Calculated properties

HSE06 ΔSCF on r²SCAN geometries predicts that substitutional W on the In site paired with an O interstitial in bixbyite In₂O₃ (charge +3, on the In site with 6 O at 2.13 to 2.23 Å, atom: O with 1 O at 1.47 Å, 1 W at 2.02 Å and 1 In at 2.23 Å, part of the defect) (remark: such values missed their lab check) has a core-level O 1s binding-energy shift (relative to the perfect crystal) of 4.16 eV.
r²SCAN+rVV10 predicts that a free-standing (-101) film of 4 cation layers cut from monoclinic (P21/c) Hf0.5Zr0.5O2 (Hf and Zr in alternate planes, bare) (remark: this method missed its lab check; the film left that phase as it relaxed, and what it became depends on the search) has a change from the bulk in the spacing between cation layers 1 and 2 (counted from the surface, mean of both faces) of -9.3 % and a change from the bulk in the spacing between cation layers 2 and 3 (counted from the surface, mean of both faces) of -16.8 %.
HSE06 hybrid DFT predicts that the O vacancy paired with H in an interstitial position in low quartz (SiO₂) (charge 0, spin 1/2, about C1 symmetry, nucleus: O with 2 Si at 1.61 Å, 2.94 Å from the atom with the most spin) (remark: this charge is never the stable one) has a principal ¹⁷O hyperfine value (smallest in size) of -52.2 MHz, a principal ¹⁷O hyperfine value (middle in size) of -52.4 MHz, a principal ¹⁷O hyperfine value (largest in size) of -73.3 MHz and a core-polarization part of the isotropic ¹⁷O hyperfine coupling of 4.52 MHz.
r2SCAN meta-GGA gives an O vacancy near the interface of amorphous HfO2 on amorphous InGaZnO4 (1.5 Å into the amorphous HfO2 from interface 2, total charge +2, reaction: among the atoms of H in the O vacancy + H on a nearby anion, a step that breaks Hf-O, Hf-O, Hf-O and O-H and forms Hf-O, Hf-O and O-H) (remark: one path at one site in one model; not checked against measurements) a reaction energy (final less initial state) of 0.04 eV.
HISS predicts that Sr on Hf's site in monoclinic HfO2 (P21/c) (net spin 2 μB at charge +2 and 1 μB at charge +1, in a metastable form at charge +1) (remark: such values missed their lab check) has a relaxation energy (charge +2, from the geometry of charge +1) of 1.37 eV, a Huang Rhys factor (charge +2, from the geometry of charge +1) of 38, an effective phonon energy (charge +2, along the +2/+1 configuration coordinate) of 31 meV, a relaxation energy (charge +1, from the geometry of charge +2) of 1.50 eV, a Huang Rhys factor (charge +1, from the geometry of charge +2) of 40 and an effective phonon energy (charge +1, along the +2/+1 configuration coordinate) of 33 meV.
LAK + Boltzmann transport with a constant mean free path gives Ga₂Ir (Cmcm, orthorhombic) (r2SCAN structure, axes a < c < b) (remark: not checked against measurements) a transverse orbital magnetoresistance Δρ/ρ (averaged over three axes, with field times mean free path at 100 T nm) of 0.54 %, a transverse orbital magnetoresistance Δρ/ρ (averaged over three axes, with field times mean free path at 1000 T nm) of 22 %, a longitudinal orbital magnetoresistance Δρ/ρ (averaged over three axes, with field times mean free path at 100 T nm) of 0.21 % and a longitudinal orbital magnetoresistance Δρ/ρ (averaged over three axes, with field times mean free path at 1000 T nm) of 7.6 %.
DD-RSH-CAM gives Na in an interstitial position in beta-Si₃N₄ (remark: a lower state may be missing; a further charge may be stable; this method missed its lab check) a highest stable charge of 1 e and a lowest stable charge of 0.00 e.
DFT (PBEsol) gives Al₂PtLi (Fm3̄m, cubic) (r2SCAN structure) a ballistic conductance per area (across the (001) plane) of 0.688 ×10¹⁵ S/m², a ballistic conductance per area (across the (110) plane) of 0.693 ×10¹⁵ S/m² and a ballistic conductance per area (across the (111) plane) of 0.725 ×10¹⁵ S/m².
r²SCAN+rVV10 with PBEsol's Born charges and ε∞ gives a (110) superlattice of perovskite SrTiO3 and BaTiO3 (1 and 1 cation planes in turn, stress-free, space group Pm, pseudocubic axes a ≤ b, single domain at 0 K and fixed strain) (remark: this method missed its lab check; the cell is polar, so this may be a frozen ferroelectric's response; omits the quantum motion that keeps real SrTiO3 non-polar) a lowest principal static permittivity of 54.5, a middle principal static permittivity of 103 and a highest principal static permittivity of 318.
HSE06-D3//r²SCAN+rVV10 predicts that AsMe3 adsorbed on hydroxylated α-Al2O3(0001), with 15.3 bridging OH per nm² (coverage 0.73 per nm², intact) (remark: not checked against measurements) has an adsorption energy (negative if bound) of -0.63 eV.
r2SCAN meta-GGA predicts that interstitial N at the coincidence interface of B20 CoSi(001) with Ti(0001) (most stable interstitial site, one solute atom per 1.15 nm², matched at 6:15 surface cells, rotated by 0°, Ti strained by 3.4% and -0.5%) (remark: not checked against measurements; an idealized interface, with no sites tried inside the Ti; the partner has distorted; the host has moments that may be an artifact; the interface was relaxed in a higher electronic state) has a segregation energy from an interstitial site in bulk CoSi (negative if bound) of -5.69 eV.
RPBE + a wind-force scattering model predicts that the vacancy-mediated jump of one Al solute atom into an adjacent vacant Mo site in Mo (Im3̄m, cubic) (2.73 Å jump with fractional vector 0.5, 0.5, 0.5) (remark: the same calculation in r2SCAN missed its lab check; its sign is often wrong in transition metals) has an electron-wind coefficient K, the wind's effective charge times the resistivity (negative if pushed along the electron flow) (current along the jump) of 45 μΩ cm.